{"compound": "AlGd3MgS7", "space_group": "No. 173", "method": "PBE+U", "net magnetization [μ_B/atom]": 1.75}
{"compound": "GaInO6Y2", "space_group": "No. 146", "system": "at 12 GPa", "method": "DFT-r2SCAN", "unit-cell parameter a [Å]": 5.438, "unit-cell parameter c [Å]": 14.09, "ρ_calc [g/cm^3]": 6.329, "mean NN distance [Å]": 2.032, "shortest O–neighbor distance in the first coordination shell [Å]": 1.960, "longest O bond length in the first coordination shell [Å]": 2.361}
{"compound": "BrCl2K3", "space_group": "No. 164", "system": "(0001) biaxial strain, ε = -1%", "method": "DFT-PBE", "mh* (harmonic average over directions) [m₀]": 1.425}
{"compound": "GaAlAs2", "space_group": "Ima2", "method": "AM05", "remark": "doubtful: it includes the strain energy of another functional's geometry", "ΔE vs. R3m order [meV per atom]": 0.470}
{"compound": "yttrium(III) bromide", "space_group": "No. 12", "system": "cell parameters taken from YCl3", "method": "PBE+D3(BJ)", "mean NN distance [Å]": 2.761, "⟨dNN⟩ (Br site, 2-fold coordination) [Å]": 2.761}
{"compound": "GeN8Si2Sn3", "space_group": "No. 6", "system": "uniaxial strain ε = +0.75% along [010]", "method": "optB88-vdW", "electron effective mass [m₀]": 0.23}
{"compound": "C3TiZr2", "space_group": "No. 164", "method": "DFT-PBE", "out-of-plane (c-axis) ρλ product [10⁻¹⁶ Ω m²]": 25.25}
{"compound": "Al6Nb4Si3Zn3", "space_group": "No. 25", "system": "(010)-plane biaxial strain: +2%, cell clamped out of plane", "method": "DFT-PBEsol", "calculated bandgap energy [eV]": 0.00}